r²SCAN predicts that Ca_Pd in cubic PdAl2 intermetallic (space group Fm-3m, no. 225) (7.69% Ca-doped) has an average bond length at the dopant site (8 nearest neighbors) of 3.239 Å and a ΔV/V (per-atom volumes) of 0.789 %.
r²SCAN gives Ag_Pd in cubic Pd2NiZn intermetallic (space group Fm-3m, no. 225) (1 out of 16) an average bond length at the dopant site (8 nearest neighbors) of 2.620 Å.
r²SCAN predicts that Mg substituting for Tl in TlGeI3 (space group Pnma) (1 in 8) (remark: doubtful: the result may have an error that comes from the set-up or the analysis) has an average bond length at the dopant site (8 nearest neighbors) of 3.331 Å.
r²SCAN predicts that P_Te (site 1 of 3) in tetragonal La2SbTe3 (space group P4/nmm, no. 129) (4.17% P-doped) (remark: doubtful: the cell's symmetry or starting geometry may have kept it from a lower structure) has an average bond length at the dopant site (8 nearest neighbors) of 3.144 Å.
HSE predicts that Sc substituting for La (8-fold site) in La2SiO5 (space group P21/c) (1 in 8) (remark: doubtful: the result may have an error that comes from the set-up or the analysis) has an average bond length at the dopant site (8 nearest neighbors) of 2.361 Å.
HSE predicts that Ti_La in lanthanum zirconate pyrochlore (1 out of 8) (remark: doubtful: the result may have an error that comes from the set-up or the analysis) has an average bond length at the dopant site (8 nearest neighbors) of 2.509 Å.
r²SCAN gives Rh_In in cubic PdIn intermetallic (space group Pm-3m, no. 221) (25% Rh-doped) (remark: doubtful: the result may have an error that comes from the set-up or the analysis) an average bond length at the dopant site (8 nearest neighbors) of 2.791 Å.
r²SCAN predicts that Pt_Fe in tetragonal Cr6MnFe intermetallic (space group P4/mmm, no. 123) (1 out of 4) (remark: doubtful) has an average bond length at the dopant site (8 nearest neighbors) of 2.647 Å.